DD-PBE0 on HSE06 geometries gives a pair made of Mg substituting for Zr and Ta substituting for Zr in monoclinic ZrO2 (charge -2, spin 1/2, about C1 symmetry, nucleus: Zr with 7 O at 2.07 to 2.26 Å, 3.47 Å from the atom with the most spin) (remark: hardly checked against measurements for such a metal; the isotropic part lacks core polarization) an axial ⁹¹Zr hyperfine coupling b (A∥ = a + 2b) of -0.63 MHz. DFT (PBEsol) gives NaCl (space group Fm-3m) (in tension along [100], other stresses relaxed) (remark: the same calculation in r2SCAN missed its lab check; in r2SCAN an instability sets in before the peak) an ideal tensile strength (first peak of the true stress) of 2.83 GPa. LAK on r2SCAN geometries predicts that an O atom (bonded to 2 Ga and 1 Zn; 2.75 Å from the defect) at an O vacancy (charge 0; the missing O was bonded to 1 In, 1 Ga and 2 Zn; nearest metals In at 1.6 Å, Ga at 1.9 Å, Zn at 2.1 Å, Zn at 2.1 Å and Zn at 3.5 Å) in amorphous In-Ga-Zn-O (In:Ga:Zn = 1:3:6) (remark: such values missed their lab check; a learned potential made the glass) has a quadrupole coupling C_Q of ¹⁷O of 4.67 MHz. DFT (r2SCAN) gives Bi substituting for Al in ordered In0.25Al0.75P (space group P-43m, cubic) (atomically ordered alloy) a unpaired electrons (charge +2) of 0.0, a unpaired electrons (charge +1) of 1, a unpaired electrons (charge 0) of 0.0 and a local moment on the Bi atom (charge +1, in its PAW sphere) of -0.01 μB. LAK on r2SCAN geometries predicts that an O atom (bonded to 2 In and 2 Zn; 3.25 Å from the defect) at interstitial H (charge -1; as H on metal; nearest metals Zn at 1.6 Å, Zn at 1.7 Å, In at 3.1 Å, In at 3.4 Å and Zn at 3.4 Å) in amorphous In-Ga-Zn-O (In:Ga:Zn = 5:1:6) (remark: such values missed their lab check; a learned potential made the glass; usually not the lowest form at this charge; includes a lasting rearrangement of the glass) has a quadrupole coupling C_Q of ¹⁷O of 2.51 MHz. DFT (r2SCAN) gives F trapped at a vacancy of C in C1 Ti1 (space group Fm-3m, cubic) (F in 6-fold Ti coordination) (remark: rough, from a coarse k-mesh) a relaxation volume of 1.8 Å³. DFT (r2SCAN) gives the SnS-type monolayer PbGeTe2 with Ge and Te in the upper half and Pb and Te in the lower half (paraelectric phase, fully relaxed) (remark: not checked against measurements) an energy relative to the polar form of 119.68 meV per 4-atom cell. DFT (r2SCAN) gives Ta substituting for Al in Al1 N1 (spin-polarized, total moment 2 μB at charge state 0 and 3 μB at charge state -1) (remark: such energies were too low in their lab check) a vertical photoionization energy (electron release from charge -1) of 1.44 eV and a vertical emission energy if radiative (hole capture at charge -1) of 3.46 eV. HSE06 on r2SCAN geometries gives the recoil ejection of Zn from the surface of unterminated amorphous InGaZnO4 (primary knock-on atom Zn, 1.55 Å deeper than the outermost atom, 3 Zn–O bonds to the slab, directed along the normal toward vacuum, 1.16 nm² cell, 0 K) (remark: not checked against measurements; a learned potential made the glass) a frozen-atom removal energy (to take neutral Zn far away with every atom frozen) of 6.95 eV. HSE06 on r2SCAN geometries predicts that an O atom (bonded to 2 In and 2 Ga at 1.89 to 2.31 Å) in amorphous In-Ga-Zn-O (In:Ga:Zn = 3:1:1) (melt-quench model no. 8, without defects) (remark: such values missed their lab check; a learned potential made the glass) has a quadrupole coupling C_Q of ¹⁷O of 1.75 MHz. DFT (r2SCAN) predicts that cleavage through a sheet of Al on Cu sites in the (111) plane of Cu (space group Fm-3m, cubic) (aluminum sheet concentration 18.09/nm², equivalent to 1 in each primitive planar cell, neutral supercell, split at an interlayer distance of 2.06 Å) (remark: not checked against measurements) has a change in the rigid work of separation per Al atom (from the pure crystal's) of -0.22 eV, a peak traction (in rigid separation) of 20.8 GPa and a relative change in the peak traction (from the pure crystal's) of -6.2 %. r2SCAN on r2SCAN+rVV10 geometries gives an In atom (bonded to 3 Co of the surface) of reacted InCl3 (split into In (on Co) and 3 × Cl (on Co)) on bare Co(0001) (coverage 1.19 per nm²) (remark: other products may be lower) a Bader charge of In (ground state) of 0.45 e, a Bader charge of In (with the core hole, counting its charge) of 0.48 e, a local spin moment of In (ground state) of -0.11 μB, a local spin moment of In (with the core hole) of -0.19 μB and an adsorbate's gain of Bader electrons with the core hole (which overstates the charge transfer) of 0.97. RPBE on r2SCAN geometries gives Cu substituting for Nb in Al3 Nb1 (space group I4/mmm, tetragonal) (chemical potentials bounded by the elemental phases or spontaneous vacancy formation, competing compounds not considered) (remark: not checked against measurements) a solution energy (Nb-rich, Cu from bulk Cu) of 2.15 eV and a solution energy (Al-rich, Cu from bulk Cu) of 0.47 eV. rev-vdW-DF2 predicts that the reaction CH3OH* → CH3O* + H* on Rh(211) precovered with 2.8 CH2CHCH2 per nm² (1.07 nm² cell) (remark: this method missed its lab check on clean surfaces' barriers) has an activation barrier from the adsorbed reactant of 0.70 eV, a reverse activation barrier from the separately adsorbed products of 0.96 eV and an energy of the transition state less that on the clean surface, both relative to the gas of 0.39 eV. HSE06 on r2SCAN geometries gives an In atom (bonded to 6 O at 2.08 to 2.43 Å) in amorphous oxide of In and Zn in the atomic ratio 2:1 (melt-quench model no. 4, without defects) (remark: such values missed their lab check, which had only other elements; a learned potential made the glass) a quadrupole coupling C_Q of ¹¹⁵In of -288 MHz. DD-PBE0 on HSE06 geometries gives a pair made of Ti substituting for Hf and Zr substituting for Hf in monoclinic HfO2 (space group P2_1/c, monoclinic) (charge -1, spin 1/2, about C1 symmetry, nucleus: Hf with 7 O at 2.04 to 2.29 Å, 3.22 Å from the atom with the most spin) a net spin on the atom (in its Voronoi cell) of 0.001 electrons. HISS predicts that a-HfO2/a-Al2O3 interface with a nearby oxygen vacancy (1.9 Å deep in the a-Al2O3 layer measured from interface 1, bonded to 3 Al) (remark: one site in one model; not converged with the cell's size; a lower structure may be missing; the same calculation in HSE06 missed its lab check) has a transition level above valence band of amorphous HfO2 (+2/0) of 4.54 eV. dielectric-dependent r2SCAN hybrid on r2SCAN geometries predicts that interstitial Ge at the perfect 60° dislocation in Si (space group Fd-3m, cubic) (Burgers vector 1/2⟨110⟩, line along ⟨110⟩, glide plane (111), core structure: glide set, with a 5/7 ring and its core atoms paired along the line, one defect per 15.4 Å of line) (remark: the same calculation in r2SCAN missed its lab check) has a binding energy to the dislocation (positive if they attract, Fermi level at mid-gap, charge 0 at the core and +2 in the bulk) of 2.50 eV. r2SCAN+rVV10 predicts that monoclinic P21/c ZrO2 co-doped with Mg (6.25%) and Mo (6.25%) on the cation sublattice (fully relaxed, single Zr28Mg2Mo2O64 SQS) has a monoclinic angle of 99.0 degrees and a volume per cation site of 34.60 Å³. ωB97M-V/SMD//B3LYP-D4 gives the second transition state in the aqueous cleavage of the Si-C bond of Si(OH)2F-CH2SiH3 (a cluster model of SiC or SiCO) by two HF (3 further explicit waters, etchant at 1 mol/L, its parts already together, associative path; at this point: Si-F forms and 3 H transfers) a Si-C Wiberg bond order (bond to the leaving group) of 0.73, an intrinsic atomic orbital charge on the central Si of 1.85 e, an intrinsic atomic orbital charge on the leaving C of -1.10 e and a Si-F Wiberg bond order (forming bond) of 0.22. ωB97M-V//ωB97X-D3(BJ) gives the reaction of Ta(CH3)Cl4 with HCl to form TaCl5 and CH4 in the gas phase (remark: this method missed its lab check on activation energies) an activation enthalpy at 298 K (from separated reactants, singlet path) of 30.9 kJ/mol. LAK on r2SCAN geometries predicts that an In atom (bonded to 6 O; 2.20 Å from the defect) at an O vacancy (charge +2; the missing O was bonded to 2 In and 2 Zn; nearest metals In at 2.2 Å, Zn at 2.2 Å, In at 2.3 Å, Zn at 2.8 Å and Zn at 3.4 Å) in amorphous oxide of In and Zn in the atomic ratio 1:2 (remark: such values missed their lab check, which had only other elements; a learned potential made the glass) has a quadrupole coupling C_Q of ¹¹⁵In of 165 MHz. HSE06 on r2SCAN geometries predicts that an O atom (bonded to 3 Ga; 3.63 Å from the defect) at an O vacancy holding two H (charge 0; as two H on metals; the missing O was bonded to 3 Ga; nearest metals Ga at 1.9 Å, Ga at 2.2 Å, Ga at 2.6 Å, Ga at 2.7 Å and Ga at 2.9 Å) in Ga2O3 with an amorphous structure (remark: such values missed their lab check; a learned potential made the glass) has a quadrupole coupling C_Q of ¹⁷O of 5.57 MHz. ωB97X-D3(BJ) gives gaseous Ni(tmeda)(OOH)Cl (tmeda: tetramethylethylenediamine) a dipole moment of 6.12 D. RPBE//r2SCAN+rVV10 predicts that the reaction Mg-O-H* + Sn(NMe2)4 → Mg-O-Sn(NMe2)3* + HNMe2 (next cycle's ligand exchange; following O-H* + MgCp2 → O-Mg(C5H5)* + CpH and then O-Mg(C5H5)* + H2O → O-Mg(OH)* + CpH; the grafted Mg is bonded to two O and one OH of the surface) on α-cristobalite SiO2(101) at a hydroxyl coverage of 4.9 nm⁻² (one OH per silanol Si) (calculated in a cell of 1.63 square nanometers) (remark: not checked against measurements; the reference surface relaxed to a lower form; the starting fragment isn't quite the equation's) has a reaction energy (from the separated reactants to the separated products) of -0.38 eV, a reaction energy (from the separated reactants to the adsorbed products, before desorption) of -0.39 eV and a desorption energy of the gaseous product of 0.01 eV. optB88-vdW//rev-vdW-DF2 predicts that the reaction ZrCpCl3(g) + 11/2 SiHCl3(g) + 5/2 H2(g) → ZrSi2(s) + 7/2 SiCl4(g) + 5/2 C2H4(g) + 11/2 HCl(g) (remark: this method missed its lab check, putting depositions too far uphill) has an electronic reaction energy of 5.85 eV, a reaction free energy with each gas at 1 bar (200 °C) of 4.58 eV, a reaction free energy with each gas at 1 bar (300 °C) of 4.27 eV and a reaction free energy with each gas at 1 bar (400 °C) of 3.97 eV. r2SCAN on HSE06 geometries gives a pair made of Mg substituting for Ga and the P vacancy in Ga1 P1 (charge -1, spin 1/2, about Cs symmetry, nucleus: P with 4 Ga at 2.36 to 2.41 Å, 2.41 Å from the atom with the most spin) a net spin on the atom (in its Voronoi cell) of 0.030 electrons. PBEsol ΔSCF on HSE06 geometries predicts that an O atom (bonded to 3 Al at 1.76 to 2.08 Å; 4.8 Å from the defect's centre; 3.5 Å into the amorphous Al2O3 from the other interface) at an O vacancy (charge 0; 5.4 Å into the amorphous Al2O3 from the interface) in a stack of amorphous Al2O3 film on a β-Ga2O3(-201) substrate (remark: atoms' shifts narrowly missed their lab check; one small model of the interface; the glass has partly ordered) has a core-level O 1s binding-energy shift (relative to the same atom without the defect) of -0.07 eV, an initial-state part of the O 1s shift (relative to the same atom without the defect) of 0.04 eV and a final-state (screening) part of the O 1s shift (relative to the same atom without the defect) of -0.11 eV. r2SCAN with HSE06 band edges gives an Ag interstitial defect in ferroelectric LiNbO3 (space group R3c, rhombohedral) (remark: a lower state may be missing; less sure for a partly filled d or f shell; an unsure finite-size correction; a charge may not be stable; the host's gap is unsure; the guest may have taken a host atom's site) a transition level above valence band (+5/+4) of 1.09 eV, a transition level below conduction band (+5/+4) of 3.94 eV, a transition level above valence band (+4/+3) of 1.33 eV and a transition level below conduction band (+4/+3) of 3.70 eV. HISS + transition-state theory with r2SCAN prefactors predicts that interstitial H in amorphous In-Hf-Zn oxide (In:Hf:Zn = 3:1:2) (145-atom sample no. 5) (remark: a learned potential made the glass; the activation energy is too high, to judge by measurements on In-Ga-Zn oxides) has an activation energy of the defect's diffusivity (charge +1, 100 to 400 °C) of 1.28 eV and a log10 of the diffusivity's Arrhenius prefactor in cm²/s (charge +1, 100 to 400 °C) of -1.7. optB88-vdW//rev-vdW-DF2 gives Ir(acac)3 on Ir(111) with 15.5 preadsorbed Zn atoms per nm² (1.61 nm² cell, acac: acetylacetonate) (remark: the same calculation in rev-vdW-DF2 missed its lab check on clean surfaces; the clean surface was searched harder than the layer; it binds differently on the clean surface) a change in adsorption energy from the clean surface (positive if weaker) of 1.51 eV. hybrid DFT (HSE06) gives Pd on Cd's site in zinc-blende CdTe (space group F-43m) an emission width at 300 K (electron capture at charge 0) of 0.24 eV.